According to G0W0 and the Wannier-Mott model, for the lowest exciton, which may be dark or indirect, zinc-blende gallium(III) phosphide (at the r2SCAN geometry) (remark: estimated for the indirect exciton, with the direct one at 2.88 eV, and with the binding by the Wannier–Mott model) has a computed optical gap of 2.41 eV. In the lab, GaP (F-43m) shows a band gap of 2.26 eV (zinc blende, indirect).